compound; case; functional; remark; reactive adsorption energy from the gas (negative if exothermic) [eV]
XeF2 adsorbed on Cl-terminated Si(111), with one Cl on each top Si atom; coverage 0.87 per nm², reacted: split into Xe (unbound) and 2 × F (on Si), 2 Xe-F bonds opened; rev-vdW-DF2//r2SCAN+rVV10; "not checked against measurements; other products may be lower"; -4.44
MoO2Cl2 on fluorinated cubic bixbyite In2O3(111) at 10.1 F nm⁻²; coverage 0.56 per nm², reacted: MoO2FCl2 (with F from the surface, on F and In); rev-vdW-DF2//r2SCAN+rVV10; "not checked against measurements; one of several forms of this termination; other products may be lower"; -1.33
SiMe3Cl adsorbed on hydroxylated α-Al2O3(0001), with 5.1 terminal OH and 5.1 bridging OH per nm²; coverage 0.73 per nm², reacted: split into SiC3H9 (on O) and Cl (on Al), 1 Si-Cl bond opened; RPBE-D3//r2SCAN+rVV10; "not checked against measurements; other products may be lower"; -1.33
Si2Cl6 adsorbed on hydroxylated wurtzite ZnO(0001), with 5.6 bridging OH per nm²; coverage 0.92 per nm², reacted: split into Si2Cl5 (on O) and Cl (on Zn), 1 Si-Cl bond opened; r2SCAN+rVV10; "not checked against measurements; the slab has an unscreened polarization field; other products may be lower"; -3.77
SiMe3Cl adsorbed on bare β-Si3N4(10-10); coverage 0.76 per nm², reacted: split into SiC3H9 (on N) and Cl (on Si), 1 Si-Cl bond opened; r2SCAN+rVV10; "not checked against measurements; other products may be lower"; -3.87
O3 on NH2/H-terminated GaN(10-10), one NH2 per top Ga and one H per top N; coverage 1.01 per nm², reacted: split into NOH2 (with NH2 from the surface, unbound) and O2 (on Ga), 1 O-O bond opened; ωB97M-V//r2SCAN+rVV10; "not checked against measurements; other products may be lower"; -1.43